Calculated properties

r2SCAN+rVV10 predicts that CuMg3Rh2 (P-3m1, No. 164) has a calculated density of 6.51 g/cm3, an energy above the convex hull of competing phases of -8 meV atom⁻¹, an E_coh per atom of 3.91 eV atom⁻¹ and a Fermi-level density of states of 0.17 per eV per atom. Experimentally, ThPb (I41/amd) has a density of 12.51 g/cm³ (tetragonal, related to α-ThSi2, X-ray density, X-ray powder diffraction). DFT (r2SCAN) gives ThPb (I41/amd) a calculated density of 11.85 g/cm3, an energy above the convex hull of competing phases of 131 meV atom⁻¹, an E_coh per atom of 4.73 eV atom⁻¹ and a Fermi-level density of states of 0.86 per eV per atom. Experiment gives BaO2 (I4/mmm) a density of 5.43 g/cm³ (tetragonal). DFT (r2SCAN) predicts that tetragonal barium dioxide (I4/mmm, No. 139) has a calculated density of 5.65 g/cm3, an energy above the convex hull of competing phases of -208 meV atom⁻¹ and an E_coh per atom of 4.66 eV atom⁻¹. r2SCAN+rVV10 gives CaGa3Mg (I-4m2, No. 119) (spin-restricted) a calculated density of 4.46 g/cm3, an E_coh per atom of 3.07 eV atom⁻¹ and a Fermi-level density of states of 0.215 per eV per atom. DFT (r2SCAN) predicts that IrNi3Si8 (Pm-3m, No. 221) has a calculated density of 6.06 g/cm3, an energy above the convex hull of competing phases of -6 meV atom⁻¹, an E_coh per atom of 5.28 eV atom⁻¹ and a Fermi-level density of states of 0.18 per eV per atom. DFT (r2SCAN) predicts that Fe5Ni3 (P4/mmm, No. 123) has a calculated density of 8.26 g/cm3, an energy above the convex hull of competing phases of 54 meV atom⁻¹, an E_coh per atom of 4.69 eV atom⁻¹ and a Fermi-level density of states of 0.79 per eV per atom. When BaPbO3 (perovskite, Pm-3m) is measured, the density is 8.3 g/cm³. r2SCAN+rVV10 gives BaPbO3 (Imma) a calculated density of 8.36 g/cm3, an energy above the convex hull of competing phases of -43 meV atom⁻¹ and an E_coh per atom of 4.77 eV atom⁻¹. DFT (r2SCAN) predicts that tetragonal thallium indium telluride has a calculated density of 6.99 g/cm3, an energy above the convex hull of competing phases of -72 meV atom⁻¹ and an E_coh per atom of 2.75 eV atom⁻¹.